Computed values

(1 0 0)-oriented tetragonal Cs2PdI2Cl4 surface in I4/mmm, 16.1 Å thick / HSE06 / electron affinity: 5.09 eV